{"compound": "clean AlAs(001) with the β form of the centred (4×4) reconstruction", "system": "reaction Si2H6(g) → SiH3* + SiH3* (dissociative adsorption) at the two atoms of one dimer (bare As and bare As), the dimer is the middle one of its block, 1.28 nm² cell", "method": "r2SCAN+rVV10", "Si-As distance at the transition state (a bond that the reaction forms, shorter of two) [Å]": 2.46, "Si-As distance at the transition state (a bond that the reaction forms, longer of two) [Å]": 2.88, "Si-Si distance at the transition state (a bond that the reaction breaks) [Å]": 2.82, "lower bound on the imaginary frequency of the transition state [1/cm]": 242}